Computed values

Within PBEsol, tetragonal Rh3Al (100) (space group I4/mmm, tetragonal) (7.6 Å film) is found to have a density of electronic states g(E) within roughly 0.2 eV on either side of the Fermi level of 1.109 states/eV per atom. monoclinic AgCu4 (001) (space group C2/m, monoclinic) (8.2 Å film) was studied in MS1 (remark: doubtful), where its density of electronic states g(E) within roughly 0.2 eV on either side of the Fermi level equals 0.360 states/eV per atom. monoclinic Sc6S5 (110) (space group C2/m, monoclinic) (10.3 Å film) was studied in r2SCAN, where its density of electronic states g(E) within roughly 0.2 eV on either side of the Fermi level equals 0.625 states/eV per atom. Within r²SCAN+SOC, hexagonal Au2Cu3In (10-10) (space group P-62m, hexagonal) (8.5 Å film) is found to have a density of electronic states g(E) within roughly 0.2 eV on either side of the Fermi level of 0.330 states/eV per atom.